Calculated properties

gas-phase ion-pair formation e⁻ + C2HF3 → CF2=CH⁺ + F⁻ + e⁻, parent molecule: trifluoroethylene
functional: PBE0-D3(BJ)//ωB97X-D3(BJ)
remark: not checked against measurements; a ground state's spin is unsure
0 K thermochemical threshold energy: 11.95 eV

gas-phase dipolar dissociation e⁻ + V(NH2) → V⁺ + NH2⁻ + e⁻
functional: PBE0-D3(BJ)//ωB97X-D3(BJ)
remark: not checked against measurements
0 K thermochemical threshold energy: 9.61 eV

dissociative electron ionisation of isolated SiCl(NH2)2 (products: SiCl(NH2), NH2⁺, 2 e⁻)
functional: PBE0-D3(BJ)//ωB97X-D3(BJ)
remark: not checked against measurements
0 K thermochemical threshold energy: 13.69 eV

gas-phase dissociative ionization e⁻ + SnH2(NMe2)2 → SnH2(NMe2) + NMe2⁺ + 2 e⁻
functional: B2GP-PLYP-D3(BJ)//ωB97X-D3(BJ)
remark: not checked against measurements; a ground state's spin is unsure; the ion is taken intact, though it has a lower isomer
0 K thermochemical threshold energy: 11.29 eV

the gas-phase dissociative electron attachment e⁻ + SnH2Br → SnHBr + H⁻
functional: CCSD(T)//ωB97X-D3(BJ)
remark: not checked against measurements
0 K thermochemical threshold energy: 0.84 eV

gas-phase dissociative ionization e⁻ + TiF4(PMe3) → TiF4 + PMe3⁺ + 2 e⁻
functional: ωB97M-V//ωB97X-D3(BJ)
remark: not checked against measurements
0 K thermochemical threshold energy: 8.43 eV

process CrO2Br2(g) + e⁻ → CrOBr2(g) + O⁺(g) + 2e⁻
functional: CCSD(T)//ωB97X-D3(BJ)
remark: not checked against measurements; some of this molecule's thresholds have a large triples correction; spin-contaminated
0 K thermochemical threshold energy: 18.04 eV

the gas-phase dissociative electron attachment e⁻ + GeHMeCl → GeHMe⁻ + Cl
functional: r2SCAN-D4//ωB97X-D3(BJ)
remark: not checked against measurements
0 K thermochemical threshold energy: 2.38 eV

the gas-phase dissociative electron attachment e⁻ + YH → Y + H⁻
functional: CCSD(T)//ωB97X-D3(BJ)
remark: not checked against measurements; an atom's spin-orbit lowering may be too small
0 K thermochemical threshold energy: 2.13 eV

RhBr2⁺ formation from gas-phase RhOBr2 (e⁻ + RhOBr2 → RhBr2⁺ + O + 2e⁻)
functional: CCSD(T)//ωB97X-D3(BJ)
remark: not checked against measurements; some of this molecule's thresholds have a large triples correction; a ground state's spin is unsure
0 K thermochemical threshold energy: 13.29 eV

electron-attachment-induced fragmentation of gaseous Ru(NH2) into NH2⁻ and a neutral ruthenium atom
functional: B2GP-PLYP-D3(BJ)//ωB97X-D3(BJ)
remark: not checked against measurements; an atom's spin-orbit lowering may be too small
0 K thermochemical threshold energy: 2.00 eV

the gas-phase dissociative ionization e⁻ + WClBr → WBr + Cl⁺ + 2 e⁻
functional: r2SCAN-D4//ωB97X-D3(BJ)
remark: not checked against measurements; a ground state's spin is unsure
0 K thermochemical threshold energy: 17.58 eV

gas-phase dissociative electron attachment e⁻ + Sn(NMe2)2 → Sn(NMe2) + NMe2⁻
functional: PBE0-D3(BJ)//ωB97X-D3(BJ)
remark: not checked against measurements
0 K thermochemical threshold energy: 2.01 eV

electron-induced heterolytic cleavage HfHCl2 → HfHCl⁺ + Cl⁻ in the gas phase
functional: ωB97M-V//ωB97X-D3(BJ)
remark: not checked against measurements
0 K thermochemical threshold energy: 8.99 eV

reaction SiFI3(g) + e⁻ → SiFI2(g) + I⁻(g)
functional: B2GP-PLYP-D3(BJ)//ωB97X-D3(BJ)
remark: not checked against measurements
0 K thermochemical threshold energy: 0.06 eV

gas-phase dissociative electron attachment e⁻ + Si(CH2SiMe3)(OMe)3 → Si(CH2SiMe3)(OMe)2 + OCH3⁻
functional: PBE0-D3(BJ)//ωB97X-D3(BJ)
remark: not checked against measurements
0 K thermochemical threshold energy: 3.54 eV

gas-phase dissociative ionization e⁻ + TiF4(OMe2) → TiF4⁺ + Me2O + 2 e⁻
functional: ωB97M-V//ωB97X-D3(BJ)
remark: not checked against measurements
0 K thermochemical threshold energy: 15.02 eV

gas-phase dissociative electron attachment e⁻ + MeSO3H → CH2SO2OH⁻ + H, parent molecule: methanesulfonic acid
functional: ωB97M-V//ωB97X-D3(BJ)
remark: not checked against measurements
0 K thermochemical threshold energy: 2.07 eV

electron-induced heterolytic cleavage MgClBr → MgCl⁺ + Br⁻ in the gas phase
functional: B2GP-PLYP-D3(BJ)//ωB97X-D3(BJ)
remark: not checked against measurements
0 K thermochemical threshold energy: 8.57 eV

gas-phase ion-pair formation e⁻ + Ni(CNMe) → Ni⁺ + CNMe⁻ (as loosely held pieces) + e⁻, CNMe: methyl isocyanide
functional: r2SCAN-D4//ωB97X-D3(BJ)
remark: not checked against measurements
0 K thermochemical threshold energy: 10.30 eV

the gas-phase dissociative electron attachment e⁻ + RuH(PF3)3 → Ru(PF3)3 + H⁻
functional: r2SCAN-D4//ωB97X-D3(BJ)
remark: not checked against measurements; a ground state's spin is unsure
0 K thermochemical threshold energy: 2.13 eV

gas-phase dissociative electron attachment e⁻ + HNEt2 → CH3CHNHCH2CH3 + H⁻, parent molecule: diethylamine
functional: PBE0-D3(BJ)//ωB97X-D3(BJ)
remark: not checked against measurements
0 K thermochemical threshold energy: 3.09 eV

gas-phase dissociative ionization e⁻ + Rh(MeCp)(CO)2 → Rh(MeCp)(CO) + CO⁺ + 2 e⁻
functional: PBE0-D3(BJ)//ωB97X-D3(BJ)
remark: not checked against measurements; a ground state's spin is unsure
0 K thermochemical threshold energy: 16.38 eV

gas-phase dissociative electron attachment e⁻ + c-C4H6F2 → C4H5F2 (SMILES FC1(F)[CH]CC1) + H⁻, parent molecule: 1,1-difluorocyclobutane
functional: r2SCAN-D4//ωB97X-D3(BJ)
remark: not checked against measurements
0 K thermochemical threshold energy: 3.37 eV

gas-phase dissociative electron attachment e⁻ + HfH(iPr)3 → HfH(iPr)2⁻ + iPr
functional: B2GP-PLYP-D3(BJ)//ωB97X-D3(BJ)
remark: not checked against measurements
0 K thermochemical threshold energy: 2.79 eV

gas-phase dissociative electron attachment e⁻ + AlMe(PH3) → Al(PH3)⁻ + CH3
functional: PBE0-D3(BJ)//ωB97X-D3(BJ)
remark: not checked against measurements
0 K thermochemical threshold energy: 2.10 eV

gas-phase ion-pair formation e⁻ + GeMe2(SiH3) → GeMe2⁺ + SiH3⁻ + e⁻
functional: B2GP-PLYP-D3(BJ)//ωB97X-D3(BJ)
remark: not checked against measurements
0 K thermochemical threshold energy: 8.52 eV

gas-phase dissociative electron attachment e⁻ + InMe2(NHMe) → InMe2 + NHMe⁻
functional: PBE0-D3(BJ)//ωB97X-D3(BJ)
remark: not checked against measurements
0 K thermochemical threshold energy: 2.52 eV

gas-phase DEA channel Fe(PF3)2 + e⁻ → Fe(PF3) + PF3⁻
functional: PBE0-D3(BJ)//ωB97X-D3(BJ)
remark: not checked against measurements; a ground state's spin is unsure
0 K thermochemical threshold energy: 1.24 eV

the gas-phase dissociative ionization e⁻ + Al(vinyl) → Al + C2H3⁺ + 2 e⁻
functional: PBE0-D3(BJ)//ωB97X-D3(BJ)
remark: not checked against measurements
0 K thermochemical threshold energy: 11.99 eV

reaction MoSCl4(g) + e⁻ → MoCl4(g) + S⁻(g)
functional: r2SCAN-D4//ωB97X-D3(BJ)
remark: not checked against measurements
0 K thermochemical threshold energy: 0.95 eV

process CoOBr(g) + e⁻ → CoO(g) + Br⁺(g) + 2e⁻
functional: PBE0-D3(BJ)//ωB97X-D3(BJ)
remark: not checked against measurements
0 K thermochemical threshold energy: 15.32 eV